Computed values

## Nb15O37 (Fmmm)
DFT-r2SCAN results
magnetic moment per atom: 0.00 μ_B/atom

## Y16Zr21N40 (R-3m)
DFT-PBEsol results
magnetic moment per atom: 0.00 μ_B/atom